Calculations on CaAl4O7 (space group C2/c) with DD-r2SCANH yield a DD-r2SCANH minimum direct gap minus fundamental gap of 0.00 eV.

With an independent-particle absorption spectrum (r2SCAN, shifted to HSE06's gap), we obtain for cesium copper oxide (CsCuO) (space group #63) (gap: HSE06, wavelength: 589, thickness: 500) a theoretical absorption onset relative to the band gap of 0.07 eV, a 589 nm refractive index of 2.01 and a double refraction for 589 nm light of 0.429.